formula & space group & case & theory & surface energy σ [J m⁻²] \\
\hline
Sr2PdSn6 & Cmce & (112) surface & GGA-PBEsol & 0.7 \\
MnFeCoNi & F-43m & (110) surface & r²SCAN & 2.2 \\